Computed values

Formula & Symmetry & Case & Functional & Remark & Result \\
\hline
low-cristobalite SiO$_2$(101) (single-silanol coverage: 4.9 nm⁻²) & - & gain peak (mostly the antisymmetric deformation of CH3 bonded to Mo) in the infrared difference spectrum (after less before, reacting groups only, field normal to the surface, 20 cm-1 line width) of the step O-MoCl4* + AlMe3 → O-MoMeCl3* + AlMe2Cl (earlier: MoCl5 binds at O-H and loses Cl as HCl), 1.6 nm² cell & r2SCAN+rVV10 & such values missed their lab check in r2SCAN+rVV10; the product may have lower forms & harmonic normal-mode frequency 1412 cm^-1 \\
a-In–Ga–Zn–O with cation ratio In:Ga:Zn = 3:2:1 & - & O atom (neighbours Ga at 1.86 Å (which has 4 O), In at 2.24 Å (5 O), In at 2.26 Å (7 O), In at 2.32 Å (5 O)), defect-free, quenched sample 6 & r2SCAN & not checked against measurements; a learned potential made the glass & initial-state O 1s core-level binding energy shift relative to the O average in the defect-free film 0.00 eV \\
amorphous In-Ga mixed oxide with a molar In-to-Ga ratio of 1:5 & - & Ga atom (with a share of the trapped electrons; neighbours O at 1.86, 1.93 and 1.98 Å; nearest metal Ga at 2.44 Å; 1.39 Å from the defect) at an O vacancy with one H 3.0 Å away (charge -1; as H on metal; the missing O was bonded to 3 Ga; the metals nearest to the vacant site are Ga at 1.4 Å, Ga at 1.7 Å, Ga at 2.2 Å, Ga at 3.5 Å and Ga at 3.5 Å) & LAK on r2SCAN geometries & such values missed their lab check; a learned potential made the glass; metals trap two of the electrons, and in HSE06 such forms are almost never as stable as charge +1; includes a lasting rearrangement of the glass; the sign means little, as η is near 1 & nuclear quadrupole coupling constant C_Q of ⁷¹Ga -21.9 MHz; electric field gradient asymmetry parameter 0.88 \\
pristine TiN(100) & - & surface Ti atom (bonded to 5 N, and to P of the adsorbate; 0.1 Å below the adsorbate-free surface's top heavy atom) beside reacted PCl3 (split into Cl2P (on Ti) and Cl (on Ti)), coverage 0.86 per nm² & RPBE ΔSCF on r2SCAN+rVV10 geometries & its lab check passed, but had no case like this; its calibration, in a metal, may not carry over; other products may be lower & E$_B$(Ti 2p3/2) (E$_F$ = 0, calibrated to one experimental line) 454.75 eV \\
the aqueous oxidation of the Si-Ge bond of SiH(OH)2-GeH3 (a cluster model of SiGe) by H2O2 with HF & - & 3 further explicit waters, etchant at 1 mol/L, its parts already together, multistep oxidation & PBE0-D3(BJ)/SMD//B3LYP-D4 & this method missed its lab check; ωB97M-V's barriers for Ge and SiGe are far above those from measured etch rates & Gibbs energy of activation at 25 °C taken as the largest increase from the reactants or any preceding minimum 68.6 kJ/mol; log10 of the Eyring rate constant per bond (s⁻¹) at 25 °C and 1 M preassociated etchant 0.8 \\
c-Si & - & $\mathrm{Co_{i}}$ defect, charge +1, 2 unpaired electrons, no free-carrier scattering & HSE06 (partly with r2SCAN force constants) + T-matrix and Boltzmann transport & the same calculation in r2SCAN missed its lab check on dopants that give free carriers; leaves out scattering by the defect's spin or reorientation & k$_L$ (300 K, defect conc. 1e17 cm⁻³) 174 W/m·K; lattice thermal conductivity at room temperature for a defect concentration of 1 × 10¹⁸ cm⁻³ 171 W/m·K; κ$_L$ at room temperature with 1 × 10¹⁹ defects/cm³ 151 W/m·K; lattice thermal conductivity κ$_L$ (300 K, 1e20 defects/cm³) 94.6 W/m·K; κ$_{ph}$ (T = 300 K, n$_{def}$ = 1 × 10²¹ cm⁻³) 38.5 W/m·K \\
gaseous NbF5(OMe2) & - & name: (dimethyl ether)pentafluoroniobium & B2GP-PLYP-D3(BJ)//ωB97X-D3(BJ) & not checked against measurements & vertical ionization energy 11.84 eV; IE_ad (cation made up of loosely associated fragments) 10.54 eV; vertical electron affinity EA_v 0.52 eV; adiabatic electron affinity (AEA) 1.37 eV; anion vertical detachment energy 2.10 eV \\
reactant complex of the gas-phase ligand exchange Rh(Me-amd)(CO)2 + Zn(C2H5)2 → Rh(C2H5)(CO)2 + Zn(Me-amd)(C2H5) & - & singlet; Me-amd: N,N'-dimethylacetamidinate & PW6B95-D3(BJ)//ωB97X-D3(BJ) & not checked against measurements & 298 K enthalpy referenced to the isolated reactants -45.6 kJ/mol \\
clean Ru(0001) & - & C atom (bonded to N and 3 C; C-N 1.50 Å, C-C 1.52 to 1.53 Å) of intact adsorbed Mo(NtBu)2(NMe2)2, coverage 0.63 per nm² & r2SCAN on r2SCAN+rVV10 geometries & partly dissociated, with a bond stretched by over 18% & atoms-in-molecules (AIM) charge on C in the ground state 0.38 e; Q$_{Bader}$ of C (final state, incl. core-hole charge) -0.69 e; adsorbate's uptake of Bader electrons in response to core ionisation (overstates the charge transfer) 0.67 \\
HfZrO$_4$ & Pc, monoclinic & $\mathrm{H_{i}}$-$\mathrm{W_{Hf}}$, net spin 2 μB at charge -1 and 1 μB at charge -2, in a metastable form at charge -1 & r2SCAN & such values missed their lab check & E$_{rel}$ (q = -1, from the q = -2 geometry) 1.11 eV; mean number of phonons emitted (Huang–Rhys factor) on relaxing in charge state -1 from the charge -2 geometry 44; effective phonon frequency ħΩ for charge state -1 in the -1/-2 configuration coordinate diagram 20 meV; E$_{rel}$ (q = -2, from the q = -1 geometry) 1.04 eV; mean number of phonons emitted (Huang–Rhys factor) on relaxing in charge state -2 from the charge -1 geometry 36; effective phonon frequency ħΩ for charge state -2 in the -1/-2 configuration coordinate diagram 23 meV \\
MgAl$_2$O$_4$ spinel & Fd$\bar{3}$m, cubic & $\mathrm{Nb_{Mg}}$ defect & DD-RSH-CAM & - & highest thermodynamically stable charge state 3 e \\
hexagonal GeO$_2$ & - & $\mathrm{N_{O}}$ defect, net spin 1 μB at charge 0 and 0 μB at charge -1 & DD-r2SCAN & such values missed their lab check & E$_{rel}$ (q = 0, from the q = -1 geometry) 1.19 eV; mean number of phonons emitted (Huang–Rhys factor) on relaxing in charge state 0 from the charge -1 geometry 31; effective phonon frequency ħΩ for charge state 0 in the 0/-1 configuration coordinate diagram 32 meV; E$_{rel}$ (q = -1, from the q = 0 geometry) 1.22 eV; mean number of phonons emitted (Huang–Rhys factor) on relaxing in charge state -1 from the charge 0 geometry 30; effective phonon frequency ħΩ for charge state -1 in the 0/-1 configuration coordinate diagram 35 meV \\
W at the Cu/TiN coincidence phase boundary with (111) planes facing each other and N-terminated TiN & - & substituting for Cu 0.3 Å from the interface plane, one solute atom per 0.66 nm², matched at 4:3 surface cells, rotated by 30°, TiN strained by -2.4% and -2.4% & r2SCAN & not checked against measurements; an idealized interface, with no sites tried inside the TiN; the two sides sheared, so it depends on the coverage & dopant or impurity segregation energy, bulk Cu substitutional site as zero (negative if trapped) -1.69 eV \\
clean Cu(111) & - & C atom (bonded to 2 H and 2 C; one of 4 alike) of intact adsorbed HexSH, coverage 0.67 per nm² & r2SCAN ΔSCF on r2SCAN+rVV10 geometries & its lab check passed, but had no case like this & E$_B$(C 1s) (E$_F$ = 0, calibrated to one experimental line) 284.55 eV \\
baddeleyite (ZrO$_2$) & - & $\mathrm{Sc_{Zr}}$-$\mathrm{Nb_{Zr}}$, in its lowest form at each charge & r2SCAN & not checked against measurements & algebraically smallest eigenvalue of P$_{ij}$, the elastic dipole tensor, in the 0 charge state (positive if the crystal expands) -8.1 eV; middle principal value of the elastic dipole tensor P$_{ij}$ at q = 0 (positive = expands the crystal) -5.6 eV; maximum eigenvalue of the elastic dipole tensor P$_{ij}$ for q = 0 (positive = expansive) -4.1 eV \\
an extra Mo atom in amorphous CaMgSi2O6 & - & charge +3, mean over cells & r2SCAN & not checked against measurements; a learned potential made the glass; a lower path may be missing & energy barrier to migrate 10 Å from the most stable site 4.28 eV \\